OH-terminated amorphous SiO2 (4.1 OH nm⁻²), reaction WF6 → WF5* + F* at a full inhibitor layer of acetic acid (bound by AcOH + OH* → C2H3O2* + H2O; 3.4 per nm²), 1.45 nm² surface unit cell, gas-phase pressure of 10 Pa
functional: transition-state theory on rev-vdW-DF2//r2SCAN+rVV10
remark: not checked against measurements; one patch of a glass that a learned potential made; the slab has a lower form; with estimated vibrations
log10 of the forward rate constant from the adsorbed state (s⁻¹) at 400 °C: 2.1

amorphous HfO2 with 6.7 OH per nm², reaction O-[C4H12NSi]* + Ru(EtCp)2 → O-Ru(EtCp)* + [C4H12NSi]EtCp (Ru(EtCp)2 = bis(ethylcyclopentadienyl)ruthenium) at a full inhibitor layer of bis(dimethylamino)dimethylsilane (bound by SiMe2(NMe2)2 + H* → SiC4H12N* + C2H7N; 1.7 per nm²), 1.19 nm² cell, gas at 10 Pa
functional: transition-state theory on rev-vdW-DF2//r2SCAN+rVV10
remark: not checked against measurements; from a constrained structure, not a true saddle; one patch of a glass that a learned potential made; with estimated vibrations
log10 of the forward rate constant from the adsorbed state (s⁻¹) at 250 °C: -36.7